{"formula": "Ti2Sn", "sg": "P63/mmc, no. 194", "case": "-3% uniaxial strain along [11-20]", "xc": "r²SCAN+rVV10", "density of electronic states g(E) within roughly 0.2 eV on either side of the Fermi level [states/eV per atom]": 0.500, "E_strained − E_unstrained [meV atom⁻¹]": 9.291, "stress along the uniaxial loading direction (positive for tension) [GPa]": -5.419}